formula	symmetry	system	expt.	theory	calculated band gap [eV]
SiGeO4	P1	-	-	r2SCAN	5.09
Co2FeNi	Cmmm, #65	biaxially strained by -1.5% in the (001) plane, cell otherwise fixed	-	LDA	0.00
anti-Ruddlesden-Popper OSb2Sr4	-	-	-	r2SCAN+rVV10	1.30
HfN8Si5	Pm, #6	-	-	GLLB-SC	5.09
B2CoFe	P21/m, #11	+0.8% biaxial strain parallel to (001)	-	PBE	0.00
LaLuO3	P3m1, #156	-	LaLuO3 (perovskite, Pnma): optical gap = 5.6 eV	AM05	4.22
O6SnSr2Ti	P4/mmm, #123	-	-	RPBE	1.78
HgPbSe2	P4/mmm	on the lattice of HgPbS2	-	PBEsol	0.00